Calculated properties

We ran DFT-r2SCAN on Ba2PdPt2B2 [Cmcm] and found that its atomic volume is 19 Å³ per atom.